O2Si (#9), electron transport by r2SCAN+SOC => Seebeck coefficient α for a doping density of 1e+18/cm³ at 600 K -508 μV K⁻¹, Seebeck coefficient α for a doping density of 1e+19/cm³ at 600 K -312 μV K⁻¹, Seebeck coefficient α for a doping density of 1e+20/cm³ at 600 K -134 μV K⁻¹
Cu2ScTe4Y (#10), electron transport by HSE06+SOC => Seebeck coefficient α for a doping density of 1e+18/cm³ at 600 K -436 μV K⁻¹, Seebeck coefficient α for a doping density of 1e+19/cm³ at 600 K -279 μV K⁻¹, Seebeck coefficient α for a doping density of 1e+20/cm³ at 600 K -127 μV K⁻¹, Seebeck coefficient α for a doping density of 1e+21/cm³ at 600 K -103 μV K⁻¹
palmierite-type O8Sr3V2, electron transport by HSE06+SOC => Seebeck coefficient α for a doping density of 1e+18/cm³ at 600 K -752 μV K⁻¹, Seebeck coefficient α for a doping density of 1e+19/cm³ at 600 K -554 μV K⁻¹, Seebeck coefficient α for a doping density of 1e+20/cm³ at 600 K -356 μV K⁻¹, Seebeck coefficient α for a doping density of 1e+21/cm³ at 600 K -162 μV K⁻¹
BrLuO (#129), electron transport by r2SCAN+SOC => Seebeck coefficient α for a doping density of 1e+18/cm³ at 600 K -520 μV K⁻¹, Seebeck coefficient α for a doping density of 1e+19/cm³ at 600 K -324 μV K⁻¹, Seebeck coefficient α for a doping density of 1e+20/cm³ at 600 K -146 μV K⁻¹, Seebeck coefficient α for a doping density of 1e+21/cm³ at 600 K -82 μV K⁻¹
LiYbBi (Pnma), electrons by r2SCAN+SOC (remark: The undoped crystal's own electrons and holes change the coefficient by 10 μV/K or more up to 10²⁰ per cm³ at 300 K, up to 10²¹ at 600 K and up to 10²¹ at 900 K, and the second set's often at heavier doping and lower temperature too. Those values hang on the overlap, and on giving electrons and holes the same relaxation time. r2SCAN can close a real gap) => Seebeck coefficient α for a doping density of 1e+18/cm³ at 600 K -75 μV K⁻¹, Seebeck coefficient α for a doping density of 1e+19/cm³ at 600 K -75 μV K⁻¹, Seebeck coefficient α for a doping density of 1e+20/cm³ at 600 K -74 μV K⁻¹, Seebeck coefficient α for a doping density of 1e+21/cm³ at 600 K -64 μV K⁻¹
AsPO5 (C2/c), electrons by HSE06+SOC => Seebeck coefficient α for a doping density of 1e+18/cm³ at 600 K -552 μV K⁻¹, Seebeck coefficient α for a doping density of 1e+19/cm³ at 600 K -355 μV K⁻¹, Seebeck coefficient α for a doping density of 1e+20/cm³ at 600 K -172 μV K⁻¹, Seebeck coefficient α for a doping density of 1e+21/cm³ at 600 K -57 μV K⁻¹
BaCINO (#62), electron transport by r2SCAN+SOC => Seebeck coefficient α for a doping density of 1e+18/cm³ at 600 K -591 μV K⁻¹, Seebeck coefficient α for a doping density of 1e+19/cm³ at 600 K -394 μV K⁻¹, Seebeck coefficient α for a doping density of 1e+20/cm³ at 600 K -213 μV K⁻¹, Seebeck coefficient α for a doping density of 1e+21/cm³ at 600 K -100 μV K⁻¹
N2SZr2 (#194), electron transport by HSE06+SOC => Seebeck coefficient α for a doping density of 1e+18/cm³ at 600 K -537 μV K⁻¹, Seebeck coefficient α for a doping density of 1e+19/cm³ at 600 K -340 μV K⁻¹, Seebeck coefficient α for a doping density of 1e+20/cm³ at 600 K -156 μV K⁻¹, Seebeck coefficient α for a doping density of 1e+21/cm³ at 600 K -47 μV K⁻¹
Al4O7Zn (#15), electron transport by HSE06+SOC => Seebeck coefficient α for a doping density of 1e+18/cm³ at 600 K -469 μV K⁻¹, Seebeck coefficient α for a doping density of 1e+19/cm³ at 600 K -274 μV K⁻¹, Seebeck coefficient α for a doping density of 1e+20/cm³ at 600 K -107 μV K⁻¹
minrecordite (C2CaO6Zn), hole-type charge carriers by HSE06+SOC => Seebeck coefficient α for a doping density of 1e+18/cm³ at 600 K 819 μV K⁻¹, Seebeck coefficient α for a doping density of 1e+19/cm³ at 600 K 621 μV K⁻¹, Seebeck coefficient α for a doping density of 1e+20/cm³ at 600 K 423 μV K⁻¹, Seebeck coefficient α for a doping density of 1e+21/cm³ at 600 K 228 μV K⁻¹
AlTa3(PO4)6 (R3), electrons by HSE06+SOC (remark: The electrons are so heavy that they may hop rather than move in bands, which the calculation assumes) => Seebeck coefficient α for a doping density of 1e+18/cm³ at 600 K -757 μV K⁻¹, Seebeck coefficient α for a doping density of 1e+19/cm³ at 600 K -558 μV K⁻¹, Seebeck coefficient α for a doping density of 1e+20/cm³ at 600 K -360 μV K⁻¹, Seebeck coefficient α for a doping density of 1e+21/cm³ at 600 K -162 μV K⁻¹
CaLa2PtO6 (P21/c), electrons by HSE06+SOC => Seebeck coefficient α for a doping density of 1e+18/cm³ at 600 K -778 μV K⁻¹, Seebeck coefficient α for a doping density of 1e+19/cm³ at 600 K -579 μV K⁻¹, Seebeck coefficient α for a doping density of 1e+20/cm³ at 600 K -382 μV K⁻¹, Seebeck coefficient α for a doping density of 1e+21/cm³ at 600 K -190 μV K⁻¹
PrOBr (P4/nmm), electrons by DFT-HSE06 => Seebeck coefficient α for a doping density of 1e+18/cm³ at 600 K -700 μV K⁻¹, Seebeck coefficient α for a doping density of 1e+19/cm³ at 600 K -503 μV K⁻¹, Seebeck coefficient α for a doping density of 1e+20/cm³ at 600 K -316 μV K⁻¹, Seebeck coefficient α for a doping density of 1e+21/cm³ at 600 K -167 μV K⁻¹
AgAlSiO4 (I-4), holes by HSE06+SOC (remark: The holes are so heavy that they may hop rather than move in bands, which the calculation assumes) => Seebeck coefficient α for a doping density of 1e+18/cm³ at 600 K 838 μV K⁻¹, Seebeck coefficient α for a doping density of 1e+19/cm³ at 600 K 640 μV K⁻¹, Seebeck coefficient α for a doping density of 1e+20/cm³ at 600 K 442 μV K⁻¹, Seebeck coefficient α for a doping density of 1e+21/cm³ at 600 K 242 μV K⁻¹
Cu2HgSeSnTe3 (#8), hole-type charge carriers by HSE06+SOC => Seebeck coefficient α for a doping density of 1e+18/cm³ at 600 K -68 μV K⁻¹, Seebeck coefficient α for a doping density of 1e+19/cm³ at 600 K 216 μV K⁻¹, Seebeck coefficient α for a doping density of 1e+20/cm³ at 600 K 164 μV K⁻¹, Seebeck coefficient α for a doping density of 1e+21/cm³ at 600 K 65 μV K⁻¹
ZnP (Pbca), electrons by r2SCAN+SOC (remark: The undoped crystal's own electrons and holes change the coefficient by 10 μV/K or more up to 10¹⁸ per cm³ at 900 K, and the second set's often at heavier doping and lower temperature too. Those values hang on the gap, and on giving electrons and holes the same relaxation time. r2SCAN usually makes a gap too narrow. HSE06 gives these bands a gap of 1.41 eV) => Seebeck coefficient α for a doping density of 1e+18/cm³ at 600 K -627 μV K⁻¹, Seebeck coefficient α for a doping density of 1e+19/cm³ at 600 K -429 μV K⁻¹, Seebeck coefficient α for a doping density of 1e+20/cm³ at 600 K -238 μV K⁻¹, Seebeck coefficient α for a doping density of 1e+21/cm³ at 600 K -93 μV K⁻¹
La2OS2 (#14), hole-type charge carriers by HSE06+SOC => Seebeck coefficient α for a doping density of 1e+18/cm³ at 600 K 655 μV K⁻¹, Seebeck coefficient α for a doping density of 1e+19/cm³ at 600 K 457 μV K⁻¹, Seebeck coefficient α for a doping density of 1e+20/cm³ at 600 K 260 μV K⁻¹, Seebeck coefficient α for a doping density of 1e+21/cm³ at 600 K 82 μV K⁻¹
Cd3O2Cl2 (P21/c), electrons by HSE06+SOC => Seebeck coefficient α for a doping density of 1e+18/cm³ at 600 K -409 μV K⁻¹, Seebeck coefficient α for a doping density of 1e+19/cm³ at 600 K -218 μV K⁻¹, Seebeck coefficient α for a doping density of 1e+20/cm³ at 600 K -72 μV K⁻¹
Ba2CaS3 (#164), electron transport by HSE06+SOC => Seebeck coefficient α for a doping density of 1e+18/cm³ at 600 K -590 μV K⁻¹, Seebeck coefficient α for a doping density of 1e+19/cm³ at 600 K -393 μV K⁻¹, Seebeck coefficient α for a doping density of 1e+20/cm³ at 600 K -203 μV K⁻¹, Seebeck coefficient α for a doping density of 1e+21/cm³ at 600 K -60 μV K⁻¹
vacancy-ordered double perovskite Cl6Cs2Sn, electron transport by r2SCAN+SOC => Seebeck coefficient α for a doping density of 1e+18/cm³ at 600 K -511 μV K⁻¹, Seebeck coefficient α for a doping density of 1e+19/cm³ at 600 K -315 μV K⁻¹, Seebeck coefficient α for a doping density of 1e+20/cm³ at 600 K -138 μV K⁻¹, Seebeck coefficient α for a doping density of 1e+21/cm³ at 600 K -35 μV K⁻¹
Rh(SO4)F (P-1), holes by r2SCAN+SOC (remark: The undoped crystal's own electrons and holes change the coefficient by 10 μV/K or more up to 10¹⁸ per cm³ at 900 K, and the second set's often at heavier doping and lower temperature too. Those values hang on the gap, and on giving electrons and holes the same relaxation time. r2SCAN usually makes a gap too narrow. HSE06 gives these bands a gap of 3.23 eV) => Seebeck coefficient α for a doping density of 1e+18/cm³ at 600 K 818 μV K⁻¹, Seebeck coefficient α for a doping density of 1e+19/cm³ at 600 K 619 μV K⁻¹, Seebeck coefficient α for a doping density of 1e+20/cm³ at 600 K 421 μV K⁻¹, Seebeck coefficient α for a doping density of 1e+21/cm³ at 600 K 224 μV K⁻¹
La3NbO7 (#63), electron transport by HSE06+SOC => Seebeck coefficient α for a doping density of 1e+18/cm³ at 600 K -731 μV K⁻¹, Seebeck coefficient α for a doping density of 1e+19/cm³ at 600 K -532 μV K⁻¹, Seebeck coefficient α for a doping density of 1e+20/cm³ at 600 K -334 μV K⁻¹, Seebeck coefficient α for a doping density of 1e+21/cm³ at 600 K -134 μV K⁻¹
BaAg2GeSe2S2 (C2), holes by r2SCAN+SOC (remark: The undoped crystal's own electrons and holes change the coefficient by 10 μV/K or more up to 10¹⁸ per cm³ at 900 K, and the second set's often at heavier doping and lower temperature too. Those values hang on the gap, and on giving electrons and holes the same relaxation time. r2SCAN usually makes a gap too narrow. HSE06 gives these bands a gap of 1.29 eV) => Seebeck coefficient α for a doping density of 1e+18/cm³ at 600 K 481 μV K⁻¹, Seebeck coefficient α for a doping density of 1e+19/cm³ at 600 K 286 μV K⁻¹, Seebeck coefficient α for a doping density of 1e+20/cm³ at 600 K 117 μV K⁻¹
K6MgO4 (#186), electron transport by HSE06+SOC => Seebeck coefficient α for a doping density of 1e+18/cm³ at 600 K -510 μV K⁻¹, Seebeck coefficient α for a doping density of 1e+19/cm³ at 600 K -314 μV K⁻¹, Seebeck coefficient α for a doping density of 1e+20/cm³ at 600 K -136 μV K⁻¹, Seebeck coefficient α for a doping density of 1e+21/cm³ at 600 K -31 μV K⁻¹
IrSbTe (#198), electron transport by HSE06+SOC => Seebeck coefficient α for a doping density of 1e+18/cm³ at 600 K -572 μV K⁻¹, Seebeck coefficient α for a doping density of 1e+19/cm³ at 600 K -376 μV K⁻¹, Seebeck coefficient α for a doping density of 1e+20/cm³ at 600 K -194 μV K⁻¹, Seebeck coefficient α for a doping density of 1e+21/cm³ at 600 K -96 μV K⁻¹
FeS6Ta2 (#8), electron transport by r2SCAN+SOC (remark: The undoped crystal's own electrons and holes change the coefficient by 10 μV/K or more up to 10¹⁸ per cm³ at 900 K, and the second set's often at heavier doping and lower temperature too. Those values hang on the gap, and on giving electrons and holes the same relaxation time. r2SCAN usually makes a gap too narrow. HSE06 gives these bands a gap of 1.79 eV) => Seebeck coefficient α for a doping density of 1e+18/cm³ at 600 K -820 μV K⁻¹, Seebeck coefficient α for a doping density of 1e+19/cm³ at 600 K -622 μV K⁻¹, Seebeck coefficient α for a doping density of 1e+20/cm³ at 600 K -424 μV K⁻¹, Seebeck coefficient α for a doping density of 1e+21/cm³ at 600 K -231 μV K⁻¹
CaLa2Te4 (#122), electron transport by HSE06+SOC => Seebeck coefficient α for a doping density of 1e+18/cm³ at 600 K -569 μV K⁻¹, Seebeck coefficient α for a doping density of 1e+19/cm³ at 600 K -378 μV K⁻¹, Seebeck coefficient α for a doping density of 1e+20/cm³ at 600 K -227 μV K⁻¹, Seebeck coefficient α for a doping density of 1e+21/cm³ at 600 K -104 μV K⁻¹
Ag2Al2STe3 (#5), hole-type charge carriers by r2SCAN+SOC => Seebeck coefficient α for a doping density of 1e+18/cm³ at 600 K 597 μV K⁻¹, Seebeck coefficient α for a doping density of 1e+19/cm³ at 600 K 402 μV K⁻¹, Seebeck coefficient α for a doping density of 1e+20/cm³ at 600 K 233 μV K⁻¹, Seebeck coefficient α for a doping density of 1e+21/cm³ at 600 K 120 μV K⁻¹
Ag2CdZn3Ga2S8 (P1), holes by HSE06+SOC => Seebeck coefficient α for a doping density of 1e+18/cm³ at 600 K 673 μV K⁻¹, Seebeck coefficient α for a doping density of 1e+19/cm³ at 600 K 476 μV K⁻¹, Seebeck coefficient α for a doping density of 1e+20/cm³ at 600 K 285 μV K⁻¹, Seebeck coefficient α for a doping density of 1e+21/cm³ at 600 K 123 μV K⁻¹
HoSe2Tl (#166), electron transport by r2SCAN+SOC => Seebeck coefficient α for a doping density of 1e+18/cm³ at 600 K -727 μV K⁻¹, Seebeck coefficient α for a doping density of 1e+19/cm³ at 600 K -529 μV K⁻¹, Seebeck coefficient α for a doping density of 1e+20/cm³ at 600 K -333 μV K⁻¹, Seebeck coefficient α for a doping density of 1e+21/cm³ at 600 K -157 μV K⁻¹
BrCl (#63), hole-type charge carriers by r2SCAN+SOC => Seebeck coefficient α for a doping density of 1e+18/cm³ at 600 K 731 μV K⁻¹, Seebeck coefficient α for a doping density of 1e+19/cm³ at 600 K 533 μV K⁻¹, Seebeck coefficient α for a doping density of 1e+20/cm³ at 600 K 336 μV K⁻¹, Seebeck coefficient α for a doping density of 1e+21/cm³ at 600 K 158 μV K⁻¹
CaSnZn (#186), hole-type charge carriers by r2SCAN+SOC (remark: The undoped crystal's own electrons and holes change the coefficient by 10 μV/K or more up to 10²⁰ per cm³ at 300 K, up to 10²⁰ at 600 K and up to 10²⁰ at 900 K, and the second set's often at heavier doping and lower temperature too. Those values, of which some even have their sign reversed, hang on the overlap, and on giving electrons and holes the same relaxation time. r2SCAN can close a real gap) => Seebeck coefficient α for a doping density of 1e+18/cm³ at 600 K -30 μV K⁻¹, Seebeck coefficient α for a doping density of 1e+19/cm³ at 600 K -29 μV K⁻¹, Seebeck coefficient α for a doping density of 1e+20/cm³ at 600 K -24 μV K⁻¹, Seebeck coefficient α for a doping density of 1e+21/cm³ at 600 K 30 μV K⁻¹